{"formula": "CaLa2CBi", "sg": "P4/mmm", "case": "neutral Bi-on-Ca antisite, 30-atom cell", "xc": "r2SCAN", "average outward displacement of the defect's nearest neighbors [angstrom]": 0.150, "largest displacement of a host atom [angstrom]": 0.408}
{"formula": "ordered Mg₀.₁₂₅Cd₀.₈₇₅S₀.₅Se₀.₅", "sg": "P1, no. 1", "case": "indium-for-cadmium substitution (site 2 of 7), sublattice concentration 1/14", "xc": "HSE06", "remark": "doubtful: it includes the strain energy of another functional's geometry", "substitution energy [eV]": 1.15}
{"formula": "Ru₃Co₃Ni₂Al₄", "sg": "P2/m, no. 10", "xc": "HSE06", "theoretical band gap [eV]": 0.00}
{"formula": "Pd2P2O7", "sg": "C2/c", "case": "Cu substituting for Pd (site 2 of 2), 1 in 8", "xc": "PBEsol", "substitution energy [eV]": -0.73}
{"formula": "ScCoTiSi₂", "sg": "C2/m, no. 12", "case": "iron-for-cobalt substitution, sublattice concentration 1/6", "xc": "PBEsol", "substitution energy [eV]": 0.30}
{"formula": "CdHg3S2Te2", "sg": "R3m", "xc": "Stillinger-Weber (force field)", "volume per atom [Å³ per atom]": 29.1}
{"formula": "SrVO₃", "sg": "P2₁/m, no. 11", "case": "bismuth-for-vanadium substitution, sublattice concentration 1/6", "xc": "MGGAC", "net μ_spin per cell [μ_B]": 4.009, "largest on-site spin moment [μ_B]": 0.962}
{"formula": "V₇Al", "sg": "R3̄m, no. 166", "case": "gallium-for-aluminum substitution, sublattice concentration 1/4", "xc": "HISS", "remark": "doubtful: the cell isn't fully relaxed", "average DOS within approximately ±0.4 eV of the Fermi level [states/eV per atom]": 0.645}
{"formula": "(101̄0)-oriented WB₄ surface", "sg": "P6₃/mmc, no. 194", "case": "10.2-Å-thick slab", "xc": "r2SCAN", "average DOS within approximately ±0.2 eV of the Fermi level [states/eV per atom]": 0.223}
{"formula": "ordered Sn₀.₁₈₇₅Ge₀.₄₃₇₅Si₀.₃₇₅", "sg": "Cm, no. 8", "xc": "rev-vdW-DF2", "theoretical electronic gap between occupied and empty levels [eV]": 0.000}
{"formula": "D022 HfGa₃", "case": "tin-for-gallium substitution (site 2 of 2), sublattice concentration 1/27", "xc": "r²SCAN+SOC", "remark": "doubtful: it includes the strain energy of another functional's geometry", "substitution energy [eV]": 0.40}
{"formula": "(112̄0)-oriented ordered SnS₀.₂Te₀.₈ surface", "sg": "R3̄m, no. 166", "case": "6.6-Å-thick slab", "xc": "HSE06", "electron affinity χ [eV]": 3.98}
{"formula": "IrPt₄Ni₇", "sg": "P3̄m1, no. 164", "xc": "LDA", "average DOS within approximately ±0.4 eV of the Fermi level [states/eV per atom]": 1.522, "spin polarization ratio near the Fermi energy [%]": -36.57, "largest on-site spin moment [μ_B]": 0.701}
{"formula": "NbCoNiAl", "sg": "F-43m", "case": "(110) surface, 4.2 Å film", "xc": "PBEsol+DMFT", "theoretical band gap [eV]": 0.00}
{"formula": "Ni2Si", "sg": "P-62m", "case": "(10-10) surface, 5.5 Å film", "xc": "HSE06", "average DOS within approximately ±0.2 eV of the Fermi level [states/eV per atom]": 0.318}
{"formula": "(100)-oriented Ta₂Ni₃ surface", "sg": "P4/nmm, no. 129", "case": "9.4-Å-thick slab", "xc": "HSEsol", "vacuum work function [eV]": 4.30}
{"formula": "Ca₂LaAl₉", "sg": "C2/m, no. 12", "case": "neutral calcium vacancy, relative to the pure elements, supercell of 36 atoms", "xc": "GAM", "remark": "doubtful: it includes the strain energy of another functional's geometry", "defect formation enthalpy ΔH_f [eV]": 3.12}
{"formula": "(010)-oriented La₂NiSb surface", "sg": "Pnma, no. 62", "case": "6.7-Å-thick slab", "xc": "PBEsol", "average DOS within approximately ±0.2 eV of the Fermi level [states/eV per atom]": 0.918}
{"formula": "Hf₅ZrVN₇", "sg": "R3m, no. 160", "case": "oxygen-for-nitrogen substitution (site 6 of 7), 14.3% O-doped", "xc": "r2SCAN", "remark": "not the ground state; doubtful", "average DOS within approximately ±0.4 eV of the Fermi level [states/eV per atom]": 0.415}
{"formula": "CaC2-III", "sg": "C2/m", "case": "N substituting for C (5-fold site), 1 in 16", "xc": "PBEsol", "substitution energy [eV]": -1.71}
{"formula": "SrMg₂N₂", "sg": "P4mm, no. 99", "case": "copper-for-magnesium substitution, 25% Cu-doped", "xc": "PBEsol", "net μ_spin per cell [μ_B]": 1, "largest on-site spin moment [μ_B]": 0.306}
{"formula": "Na₂SnICl₃", "sg": "Amm2, no. 38", "xc": "PET-OMat-S (machine-learned potential)", "volume per atom [Å³ per atom]": 30.4}
{"formula": "HfZrTiPd₂Ni₂As₄", "sg": "Pm, no. 6", "xc": "PET-OMat-S (machine-learned potential)", "ΔH_f [eV atom⁻¹]": -0.75}
{"formula": "(100)-oriented BaMgGa₃ surface", "sg": "I4̄m2, no. 119", "case": "11.3-Å-thick slab", "xc": "r2SCAN", "vacuum work function [eV]": 3.50}